DFT results

| Compound | Space group | System | Theory | Remark | Binding energy Eb of one inserted H atom [eV] | Effective volume of one added hydrogen atom [Å³] | Total magnetic moment of the cell with one extra H atom relative to the pristine cell [μ_B] |
|---|---|---|---|---|---|---|---|
| YSi₃ | I4/mmm, #139 | H in an interstitial position | PBEsol | - | -0.46 | 4.7 | 0.00 |
| ErIrP | I4₁md, #109 | H in an interstitial position | r2SCAN | 4f moments left out | 0.20 | 1.5 | 0.00 |
| Na₃UTe₄ | P2/c, #13 | H in an interstitial position | r2SCAN | - | -0.35 | 10.1 | 1 |
| Pd₂Te | Pnma, #62 | H in an interstitial position | r2SCAN | - | -0.46 | 3.6 | 0.00 |
| CrP₂ | C2/m, #12 | H in an interstitial position | r2SCAN | - | -1.20 | 3.2 | 0.00 |
| Ag₄Zn₃Al₂ | P-1, #2 | H in an interstitial position | r2SCAN | - | -0.91 | 4.8 | 0.00 |
| orthorhombic DyPdAl | - | H in an interstitial position | r2SCAN | 4f moments left out | 0.17 | 2.8 | 0.00 |
| ScFeGa₃ | Pm-3m, #221 | H in an interstitial position | r2SCAN | - | -0.41 | 2.1 | 0.15 |
| Nb₃C | Pmmn, #59 | H in an interstitial position | r2SCAN | - | 0.43 | 1.9 | 0.00 |
| W₅N₆ | P6₃/mcm, #193 | H in an interstitial position | r2SCAN | - | -1.49 | 2.0 | 0.00 |
| Rh18Zn10GeB8 | P4/mbm | interstitial H | r2SCAN | - | -0.34 | 2.6 | 0.00 |
| CoNi₇Si₈ | P-1, #2 | H in an interstitial position | r2SCAN | - | -0.86 | 2.9 | 0.00 |